Computed values

Task: estimate the rev-vdW-DF2 result for the surface reaction SiCl4* → SiCl3* + Cl* over Si-terminated NbSi2(10-12) with a preadsorbed Cl density of 9.1 per nm² (slab area 1.53 × 10⁻¹⁴ cm² per cell) (remark: the layer has a lower arrangement that the search missed; the barrier may be too high, as the path starts above the reactants' lowest state; the surface itself rearranges; counts from the reactant's rearranged layer; the top may be too high, as its layer is in a higher form than the reactant's; the search may have missed a lower arrangement of the layer; may include a further rebuilding of the surface; the barrier may be too low, as DFT didn't follow the whole path).
Answer: Cl-Si distance in the transition state (breaking bond) 3.01 Å, magnitude of the transition state's imaginary frequency (rigid slab) 22 cm-1, net Bader charge on the adsorbate in the transition state -0.64 e and zero-point correction to the forward barrier -0.04 eV